Simulation summary

In6AlGaP8 (space group Pm) by PBE+D4 (remark: doubtful: it includes the strain energy of another functional's geometry) => ΔH_mix relative to In3AlP4 (R3m) and In3GaP4 (R3m) 0.466 meV atom⁻¹